Computed values

triclinic C7H5N3S2 [P1] by r2SCAN+D4 → density 1.44 g/cm³, energy above competing phases 355 meV/atom